{"compound": "Si (elemental silicon)", "system": "B_Si-Cr_i complex, charge +1, spin 2, about Cs symmetry, nucleus: Si with 4 Si at 2.35 to 2.36 Å, 4.81 Å from the atom with the most spin, mean of 3 alike", "method": "r²SCAN on HSE06 geometries", "remark": "the isotropic part lacks core polarization", "isotropic HFCC of ²⁹Si [MHz]": -6.28, "anisotropic part b of the silicon-29 hyperfine interaction (where A∥ = a + 2b) [MHz]": -0.62}